Computed values

- AlAs/InxAl1−xAs (x = 0.3125) heterojunction (substrate: AlAs(001)): HSE06 with spin–orbit coupling electron barrier from the first layer into the second 0.0932 eV, hole barrier from the first layer into the second -0.310 eV, theoretical first layer's gap 1.99 eV, theoretical second layer's gap 1.78 eV
- β-Ga2O3/β-Al1.25Ga0.75O3 on β-Al0.5Ga1.5O3(010): a dielectric-dependent hybrid with spin–orbit coupling electron barrier from the first layer into the second 1.33 eV, theoretical first layer's gap 5.16 eV, theoretical second layer's gap 6.53 eV
- ZnSe/Zn0.625Cd0.375S0.125Se0.75Te0.125 heterojunction (substrate: ZnSe(001)): HSE06 with spin–orbit coupling electron barrier from the first layer into the second -0.379 eV, hole barrier from the first layer into the second -0.321 eV, theoretical first layer's gap 2.32 eV, theoretical second layer's gap 1.62 eV
- In0.5Al0.5P/In0.5Ga0.5P on AlAs(001): HSE06 with spin–orbit coupling electron barrier from the first layer into the second 0.00890 eV, hole barrier from the first layer into the second -0.277 eV, theoretical first layer's gap 2.19 eV, theoretical second layer's gap 1.93 eV